{"compound": "Fe3N", "space_group": "P6322", "system": "C substituting for N, 1 in 6", "method": "GGA-PBEsol", "density of states within about 0.4 eV of the Fermi energy [states/eV per atom]": 0.911, "spin polarisation in the vicinity of the Fermi level [%]": -33.50, "net spin magnetic moment per cell [μB]": 34.45, "maximum spin magnetic moment on a single atom [μB]": 1.962}
{"compound": "trigonal ordered PtS0.4Se1.6", "space_group": "P-3m1", "system": "Sb dopant on a Se site (SbSe) (site 2 of 4), x_Sb = 3.12%", "method": "PBE+D3(BJ)", "density of states within about 0.4 eV of the Fermi energy [states/eV per atom]": 0.248}